Simulation summary

At the DFT (r2SCAN) level, Mg2GaSbN4 [Pc] shows a shear modulus of 75 GPa and a Young's modulus of 192 GPa.
According to DFT (r2SCAN), FeGa4 [No. 229] has an energy of formation of -0.08 eV per atom.
In the lab, MgO3Sn (phase not stated) shows a thermal conductivity of 7.61 W/(m K) (317.3 K, bulk density 5.18 g/cm3, water absorption 0.26%). At the Boltzmann equation in the hybrid HSE06 level, ilmenite-type MgO3Sn shows a ratio of the best direction's lattice thermal conductivity to the worst's at 300 K by the Boltzmann equation in HSE06 of 1.10, a lattice thermal conductivity in its worst direction at 300 K by the Boltzmann equation in HSE06 of 12.02 W/(m K), a mean width of the phonons, as a share of their frequency, in HSE06 at 300 K of 1.4 % and a mean lattice thermal conductivity at 300 K by the Boltzmann equation in HSE06 of 12.82 W/(m K).
At the DD-r2SCANH with spin-orbit coupling level, BaMg2(PO4)2 [R-3] shows an excess of the least direct gap over the band gap by DD-r2SCANH of 0.00 eV.
At the r2SCAN+rVV10 level, B6Cd4O13 [No. 217] shows a net moment of 0.00 μB per atom.
At the DFT (r2SCAN) level, S4Ta3 [No. 176] shows a bulk modulus of 102 GPa.
At the hybrid DFT (HSE06) level, CaO6SnTi2 [No. 26] shows an energy of formation of -2.77 eV per atom.
According to phonons alone in r2SCAN, at 300 K, SrCu4Si [Cmmm] has a mean free path of electrons at 300 K in r2SCAN, with any correction for spin-orbit coupling of 8.0 nm and a phonon-limited resistivity at 300 K of 14.79 μΩ cm.